Simulation summary

fluorinated ZnO(10-10) (wurtzite) with F at 11.9 per nm², surface Zn atom (bonded to 3 O, and to F of the adsorbate; 2.6 Å below the adsorbate-free surface's top heavy atom) beside reacted HF (split into F (on Zn) and H (on O)), coverage 0.75 per nm² | PBEsol ΔSCF on r²SCAN+rVV10 geometries (remark: its lab check passed, but had no case like this; the surface is metastable, as it has a lower form; other products may be lower) | Zn 2p3/2 CLS relative to the substrate component: 0.07 eV